{"formula": "HfGeO4", "sg": "I41/a", "xc": "r²SCAN+rVV10", "work of adhesion to Al(111) (r2SCAN+rVV10) [J/m^2]": 1.91, "γ_int with Al(111) (r²SCAN+rVV10) [J/m^2]": 0.62, "ratio of work of adhesion to work of cohesion for the interface with Al(111) (DFT, r2SCAN+rVV10)": 0.87}